Computed values

* Si, V_Si defect, charge -1, spin 1/2, about C2v symmetry, nucleus: Si with 4 Si at 2.36 to 2.40 Å, 2.4 Å from the atom with the most spin, mean of 2 alike: HSE06 hybrid DFT (remark: not the lowest state that a search found; the ground state is unsure; the isotropic part lacks core polarization) eigenvalue of A(²⁹Si) closest to zero -33.8 MHz, intermediate-magnitude principal value of the ²⁹Si hyperfine tensor -35.7 MHz, largest-magnitude principal value of the ²⁹Si hyperfine tensor -51.8 MHz
* β-SiC, Nᵢ defect, 3C polytype, charge +2, spin 1/2, about C2v symmetry, nucleus: Si with 4 C at 1.86 to 1.89 Å, 4.38 Å from the atom with the most spin, mean of 4 alike: HSE06 hybrid DFT (remark: the isotropic part lacks core polarization) eigenvalue of A(²⁹Si) closest to zero -3.91 MHz, intermediate-magnitude principal value of the ²⁹Si hyperfine tensor -3.96 MHz, largest-magnitude principal value of the ²⁹Si hyperfine tensor -7.08 MHz